Calculated properties

formula	system	functional	computed Hf–O(phenol) bond length [Å]	smallest Hf–O bond length to a hydroxido ligand [Å]	max. hafnium–hydroxide bond length r(Hf–OH) [Å]
[Hf(C6H5O)(OH)5]²⁻ dianion in the aqueous phase	octahedral, singlet, ligand bound by 1 phenolic O; ligand, in any protonation state: phenolate	B3LYP-D4/C-PCM with no outer waters	2.135	2.100	2.114